Computed values

crystal & case & method & remark & excess stress per surface in the direction of the 5.01 Å cell edge (positive values tensile) [N/m] & half the slab's total excess 2D stress perpendicular to the 5.01 Å lattice vector (tensile positive) [N/m] & abs. excess shear stress (per face, along the 5.01 Å cell axis) [N/m] \\
\hline
a free-standing (101) film of 8 cation layers cut from polar orthorhombic (Pca21) HfO2 & polar axis c, with 1 × (O replaced by 2 F) on each face per 36 Å² cell & r2SCAN+rVV10 & not checked against measurements; includes the effect of the field from its faces' net charge; it may have no barrier to the lower form; only metastable & -2.77 & 1.74 & 0.64 \\